First-principles data

## TiSi [Cmmm]
DFT-PBE results
a-axis lattice constant: 3.659 Å
length of lattice vector b: 4.193 Å
c-axis lattice parameter: 3.812 Å

## AgPd2Ti(100) slab [Pmmn], 9.2 Å film
DFT-PBE results
calculated band-gap energy: 0.0 eV